Crystal & Space group & Case & Theory & Remark & Result \\
\hline
N dangling bond back-bonded to two Si with F added, near the interface of Si3N4 with the polar faces of Al0.25Ga0.75N & - & 4.6 Å inside the a-Si3N4 layer, measured from interface 2 with the N-face (000-1) of Al0.25Ga0.75N & r2SCAN meta-GGA & one site in one model; a metastable level in HSE06; the glass itself may hold the carrier; a lower structure may be missing; a nearby site is lower; a lower state of another sort isn't counted; the defect moves or rebonds away from this site; the carrier is trapped on other atoms nearby; the same calculation in HSE06 missed its lab check & thermodynamic charge transition level ε(+1/0) referenced to the Al0.25Ga0.75N valence band maximum 0.93 eV \\
sinoite (Si2N2O) & - & Ni-for-Si substitution, charge -1, spin 3/2, about C1 symmetry, nucleus: N with 2 Si at 1.68 Å and 1 Ni at 1.88 Å, 1.88 Å from the atom with the most spin, mean of 2 alike & r²SCAN on HSE06 geometries & - & ¹⁴N quadrupole coupling constant e²qQ/h -1.50 MHz; Voronoi spin population of the atom 0.216 electrons \\
Be-substituted rocksalt MgO (4 Be_Mg per 16-f.u. cell) & - & one quasi-random cell, (001) film clamped to the lattice of NbN, space group P1, pseudocubic axes a ≤ b & r²SCAN+rVV10 & this method missed its lab check; the rock-salt cell is far from its ideal form; the film keeps a shear from its dopants' order; r2SCAN+rVV10 missed a lab check of how strain shifts anatase's soft mode & frequency of the a-polarised soft phonon 195 cm^-1; soft phonon frequency for polarization along b 137 cm^-1; polar soft-mode frequency ωSM along c 195 cm^-1; soft-mode fraction of the ionic dielectric constant along a 0.08; b-axis soft-mode contribution normalized to the b-axis ionic dielectric constant 0.39; c-axis soft-mode contribution normalized to the c-axis ionic dielectric constant 0.05 \\
diffusion of the W vacancy along the (112)[1-10] symmetric tilt grain boundary in C11b WSi2 & - & - & r2SCAN meta-GGA & not checked against measurements; may depend on the cell's width & migration barrier Em, [11-1] direction 4.01 eV; excess migration barrier over bulk for the easiest direction -2.47 eV; migration barrier in the easiest direction minus the bulk's, plus the segregation energy -3.27 eV \\
bare (0001) β-Si3N4 & - & Al atom (in C4H10AlO; bonded to O and C, and to 3 N of the surface) of the adsorbed product of the step AlMe2(OiPr) → AlMe(OiPr)* + Me*, surface coverage 0.67 nm⁻² & HSE06 ΔSCF on r²SCAN+rVV10 geometries & its lab check passed, but had no case like this; the surface is metastable, as it has a lower form; its calibration, in a metal, may not carry over; the product may have lower forms & Al 2p3/2 binding energy (referenced to the vacuum level of the adsorbate-free surface, calibrated to one measured line) 79.85 eV \\
MgF2 (bulk) & P42/mnm & etch reaction MgF2(s) + H2O(g) → MgF(OH)(g) + HF(g) & ωB97M-V//r²SCAN+rVV10 & only r2SCAN+rVV10 has a lab check's verdict & overall reaction energy per atom removed 4.82 eV \\
grain-boundary Ag in bcc W, S3 (112)[1-10] symmetric tilt boundary & - & ground-state solute position, one solute per 0.74 nm² of boundary & r2SCAN meta-GGA & - & shortest Ag-W distance from the solute 2.71 Å; Bader charge of the Ag solute -0.55 e; atomic volume of the Ag solute (Voronoi) 16.6 Å3 \\
Langmuir–Hinshelwood step SiH4* + Cl* → SiH3* + HCl* on the (321) surface of Mo precovered with 7.2 Cl per nm² & - & 1.11 nm² surface supercell & rev-vdW-DF2 & this method missed its lab check on clean surfaces' barriers; an adsorbed state may be short-lived; it may split as it lands; the barrier may be far too high, as the path may not begin at the reactant's lowest pose; the layer rearranges into a higher form than its reference, and a lower one may exist; the path's real top is probably higher; a lower path, on which other bonds change too, may exist; only an estimate, as no saddle converged & activation energy Ea (reference: reactants adsorbed separately) 3.03 eV \\
the reaction Ir(acac)(CO)2* → Ir(CH3C(O)CC(CH3)O)(CO)2* + H* on Ir(211) precovered with 1.6 acac per nm² & - & 1.82 nm² cell, acac: acetylacetonate & rev-vdW-DF2 & the layer has a lower arrangement that the search missed; the layer rearranges into a higher form than its reference, and a lower one may exist; the search may have missed a lower arrangement of the layer & TS C···H distance (bond cleavage) 1.58 Å; magnitude of the imaginary frequency at the transition state in the rigid-slab approximation 761 cm^-1; net QTAIM charge on the adsorbate in the transition state -0.48 e; zero-point vibrational energy correction to the forward reaction barrier -0.16 eV \\
wurtzite AlN & P6_3mc & defect pair of an O-for-N substitution and a Zn-for-Al substitution, charge +1, spin 1/2, about Cs symmetry, nucleus: Al with 4 N at 1.87 to 1.91 Å, 1.91 Å from the atom with the most spin, mean of 2 alike & PBEsol on HSE06 geometries & - & ²⁷Al CQ 3.73 MHz; Voronoi spin population of the atom 0.000 electrons \\
substitutional V on the W site in amorphous Ru46W28N26 & - & avg. over sites & RPBE on r²SCAN geometries & not checked against measurements; a learned potential made the glass; only 2 sites gave a value; sites were chosen for an easy hop of the host's atom & binding energy to a neighboring W vacancy (positive = attractive) -0.03 eV; hopping barrier to a neighbouring vacant W site 0.76 eV; vacancy-hop activation energy relative to W self-diffusion (migration barrier difference minus binding energy) -0.51 eV \\
amorphous In-Ga oxide (In:Ga = 1:2) & - & In atom (bonded to 6 O at 2.10 to 2.39 Å), defect-free, quenched sample 7 & r2SCAN meta-GGA & such values missed their lab check, which had only other elements; a learned potential made the glass & indium-115 quadrupolar coupling C_Q 148 MHz; electric field gradient asymmetry parameter 0.16 \\
bare (-111) surface of monoclinic ZrO2 & - & reaction Zr(OiPr)4* + 4 H* (on O) → Zr vacancy holding 4 H + Zr(OiPr)4(g) at a top Zr atom (originally bonded to 6 O), surface unit cell of 1.33 nm² & rev-vdW-DF2//r²SCAN+rVV10 & not checked against measurements; a state may be metastable; the last uptake includes an O atom's return to its site & desorption energy of the etching product 3.67 eV \\
monoclinic HfO2 & P2_1/c & defect pair of an In-for-Hf substitution and a Zr-for-Hf substitution, charge 0, spin 1/2, about C1 symmetry, nucleus: Zr with 7 O at 2.02 to 2.27 Å, part of the defect, 3.87 Å from the atom with the most spin & DD-PBE0 on HSE06 geometries & the isotropic part lacks core polarization & ⁹¹Zr dipolar hyperfine term T (A∥ = a_iso + 2T) -0.08 MHz \\
Si(100) 2×1 with both atoms of every dimer bearing one Br & - & etch step (*Si)2(*SiBr)SiBr + F(g) → (*Si)2SiBrF + *SiBr• (F• breaking the Si-Si dimer bond), surface unit cell of 1.18 nm² & r²SCAN+rVV10 & its electronic state is in doubt; other bonds change too; the etchant has already bound at the start; the path was followed in a higher electronic state; the saddle may be that of another motion & ZPVE correction to the energy barrier measured from the first point of the pathway -0.04 eV \\
trigonal YOF & - & K-for-Y substitution & r2SCAN meta-GGA & the spin is unsure & m_loc(K), q = -1, PAW-sphere projection 0.00 Bohr magnetons \\
Rh & Fm-3m & step along [001] on the (110) surface, unreconstructed, one layer high, from the vicinal (430) surface with terraces 9.3 Å wide, mean over the Rh atoms with 11 neighbours within 3.20 Å & DFT (PBEsol) & - & outward displacement from the bulk position normal to the vicinal surface 0.03 Å; average relative bond-length change Δd/d_bulk -0.6 %; centre of the occupied d band (εd − EF) -3.01 eV \\
amorphous multicomponent oxide with In, Ga and Zn cations in a mole ratio of 1:1:2 & - & O atom (bonded to 1 In, 1 Ga and 2 Zn; 3.17 Å from the defect) at an O vacancy holding one H (charge -1; as H on metal; the missing O was bonded to 2 In and 2 Zn; nearest metals Zn at 1.9 Å, In at 2.1 Å, Zn at 2.7 Å, In at 3.0 Å and Ga at 3.2 Å) & LAK on r²SCAN geometries & such values missed their lab check; a learned potential made the glass; metals trap two of the electrons, and in HSE06 such forms are almost never as stable as charge +1 & electric quadrupole coupling constant C_Q of the O-17 nucleus -3.86 MHz \\
gas-phase protolysis Cu(acac)2 + H2O2 → Cu(acac)(OOH) + Hacac & - & Hacac: acetylacetone (enol), acac: acetylacetonate & ωB97M-V//ωB97X-D3(BJ) & this method missed its lab check on transition metals' reaction enthalpies & ΔrH(298 K) 77.2 kJ mol⁻¹; reaction Gibbs free energy (T = 100 °C, p = 1 bar) 64.0 kJ mol⁻¹; reaction Gibbs free energy (T = 200 °C, p = 1 bar) 60.2 kJ mol⁻¹; reaction Gibbs free energy (T = 300 °C, p = 1 bar) 56.3 kJ mol⁻¹; reaction Gibbs free energy (T = 400 °C, p = 1 bar) 52.4 kJ mol⁻¹ \\
the reaction Pt(MeCp)(CH3)3* + H* → Pt(MeCp)(CH3)2* + CH4* on Pt(111) & - & - & RPBE//rev-vdW-DF2 & this method puts whole depositions too far uphill; an adsorbate's ring lies on the surface, and has nearly left its metal & reaction energy with each species adsorbed separately -1.51 eV \\
(101) surface of α-cristobalite SiO2 with 4.9 Q³ silanols/nm² & - & loss peak (mostly the O-H stretch of weakly hydrogen-bonded OH bonded to Si; the higher in wavenumber of 2 such) in the infrared difference spectrum (after less before, reacting groups only, field normal to the surface, 20 cm-1 line width) of the step Al-O-H* + HfCl4 → Al-O-HfCl3* + HCl (earlier: AlMe3 monomer binds at O-H and loses Me as CH4, then H2O replaces the grafted group's Me with OH, releasing CH4 (twice)), 1.6 nm² supercell & r²SCAN+rVV10 & such values missed their lab check in r2SCAN+rVV10; the product may have lower forms & harmonic frequency 3778 cm^-1 \\
amorphous multicomponent oxide with In, Ga and Zn cations in a mole ratio of 1:3:2 & - & Zn atom (neighbours O at 1.98, 1.99, 2.01 and 2.18 Å; nearest metal Ga at 2.88 Å), defect-free, melt-quenched sample 8 & HSE06 ΔSCF on r²SCAN geometries & not checked against measurements; a learned potential made the glass & Zn 2p BE shift vs. mean Zn BE of the defect-free film 0.32 eV \\
ClF3 on fluorinated r-SnO2(110) with terminal and bridging F densities of 4.7 and 4.7 nm⁻² & - & molecular adsorption, coverage 0.78 nm⁻² & r²SCAN+rVV10 & - & shortest bond from adsorbate F to surface Sn 2.15 Å; largest Cl-F bond length change upon adsorption 0.277 Å \\
TaN & P-62m & B_i migration, B substitutional on a N site by kick-out in the ground state, highest saddle of [001] migration, B coordinated by 1 N, host N atoms off their lattice sites & r2SCAN meta-GGA & - & lower local-mode energy ħω_⊥ of boron transverse to the path (frozen host) 43 meV; higher vibrational energy ħω of B perpendicular to the migration path (host atoms fixed) 178 meV \\